First-principles data

4H hexagonal SrTiO3, stress-free, space group Cmc21 | r2SCAN+rVV10 (remark: not checked against measurements; the 4H hexagonal cell's phonons weren't tested) | mean bond length of Sr 2.730 Å | effective coordination number of Sr 9.7 | mean bond length of Ti 1.930 Å | effective coordination number of Ti 5.4